Simulation summary

Zr6InC (zirconium indium carbide) [R-3]; GGA-PBEsol; D(E) averaged from about 0.4 eV below to about 0.4 eV above E_F: 0.995 states/eV per atom
CdCrIO6 [P312], V_O^0 defect, 27-atom simulation cell; PBEsol+DMFT (remark: not the ground state); largest local d moment surviving at long times in the paramagnet: 2.899 μB; largest instantaneous d-electron local moment: 3.058 μB
ScRu6P4 (scandium ruthenium phosphide) [P-6m2], V_P^0 defect (9-fold site), 33-atom host supercell, chemical potentials taken from the elemental phases; GGA-PBEsol; formation energy E_f: 5.22 eV
full-Heusler AlCo2Fe, Ge_Fe defect, 1 out of 8; r²SCAN; D(E) averaged from about 0.4 eV below to about 0.4 eV above E_F: 0.372 states/eV per atom; spin polarization near the Fermi level: 7.32 %; net μ_spin per cell: 36.13 μB; largest on-site spin moment: 2.965 μB
Mg2Cd3HgTe6 (magnesium cadmium mercury telluride) [P3m1], V_Mg^0 defect (site 2 of 2), 36-atom simulation cell; GGA-PBEsol (remark: doubtful); calculated max. energy gap near E_F: 0.438 eV
(101) tristrontium aluminate surface [I4/mmm], 3.7 Å thin film; r²SCAN+D4; specific surface energy: 1.12 J m-2
A15 Mo3Si [Pm-3n], Re substituting for Si, 1 in 8; r²SCAN; length of lattice vector a: 4.902 Å; average of the 12 shortest interatomic distances from the doping site: 2.766 Å; relative change in mean atomic volume: 1.072 %
GaAl2As3 (gallium aluminum arsenide) [Pm], Al_As^0 defect (site 6 of 6), 24-atom simulation cell; optB88-vdW (remark: doubtful); net μ_spin per cell: 0.001 μB